Simulation summary

r²SCAN+rVV10 run on otherwise uncovered (101̄0) surface of GaN, reaction GaCl3(g) + NH2* → NH(GaCl2)* + HCl(g) (exchange with a surface group; the two bonds swap partners) at a surface Ga atom, a neighbouring N bears H, 1.32 nm² cell (remark: the saddle covers only part of the step) finished: Ga-N distance at the transition state (a bond that the reaction forms) = 1.88 Å, Cl-H distance at the transition state (a bond that the reaction forms) = 1.99 Å, N-H distance at the transition state (a bond that the reaction breaks) = 1.05 Å, Ga-Cl distance at the transition state (a bond that the reaction breaks) = 3.29 Å, lower bound on the transition state's imaginary frequency = 119 cm-1